* InNbO4 [#216]: r2SCAN meta-GGA ΔE_f -2.30 eV per atom
* MgLaRh4 [#216]: HSE06 hybrid DFT (remark: doubtful: it includes the strain energy of another functional's geometry) ΔE_f -0.54 eV per atom